Simulation summary

Calculations on the reaction 13 NiSi(s) + Ni(CO)4(g) → 7 Ni2Si(s) + 2 SiO2(s) + 4 SiC(s) with RPBE//rev-vdW-DF2 (remark: this method missed its lab check, putting depositions too far uphill) yield an electronic reaction energy of -9.43 eV, a reaction free energy with each gas at 1 bar (200 °C) of -7.69 eV, a reaction free energy with each gas at 1 bar (300 °C) of -7.36 eV and a reaction free energy with each gas at 1 bar (400 °C) of -7.01 eV. With RPBE//rev-vdW-DF2, we obtain for the reaction Ru(C6H6)(tmm)(g) + 2 N2H4(g) → Ru(s) + C6H6(g) + 4 HCN(g) + 5 H2(g) (tmm: trimethylenemethane) (remark: this method missed its lab check, putting depositions too far uphill) an electronic reaction energy of 2.38 eV, a reaction free energy with each gas at 1 bar (200 °C) of -3.61 eV, a reaction free energy with each gas at 1 bar (300 °C) of -4.58 eV and a reaction free energy with each gas at 1 bar (400 °C) of -5.57 eV.